Q: What does HSE06-D3//r²SCAN+rVV10 give for B2H6 on clean Cu2O(111) (coverage 0.81 per nm², intact) (remark: not checked against measurements; at best metastable, as a reacted form is lower in r2SCAN+rVV10)?
A: The adsorption energy E_ads (negative = exothermic) is -0.89 eV.

Task: estimate the HSE06 at r²SCAN's lattice result for Bi on Si's site next to S on Si's site in diamond cubic Si in Fd-3m (charge +1, C3v symmetry).
Answer: average S–Si bond length (3 bonds of the defect S, 64-site supercell, single k-point) 2.297 Å

Task: estimate the PBEsol ΔSCF on r²SCAN geometries result for an O vacancy neighboring Zr-site Y in monoclinic ZrO2 in P21/c, #14 (charge -1, on the O site with 3 Zr at 2.05 to 2.16 Å, atom: Zr with 6 O at 2.05 to 2.31 Å, 2.0 Å from the defect) (remark: such values missed their lab check, which had only other elements).
Answer: Zr 3d core-electron binding energy shift (ΔCEBE) relative to the pristine lattice -1.11 eV

Task: estimate the PBE0-D3(BJ)/SMD//B3LYP-D4 result for Si nitride Si-N bond cleavage by OH⁻ (Si(OH)3-NHSiH3 cluster, aqueous phase) (6 further explicit waters, etchant at 1 mol/L, associative path) (remark: this method missed its lab check; in ωB97M-V/SMD it lies below a neighboring minimum, so is no barrier from that side).
Answer: Gibbs free energy of TS3 (Si-N bond cleavage) relative to the separated reactants at 25 °C 19.0 kJ/mol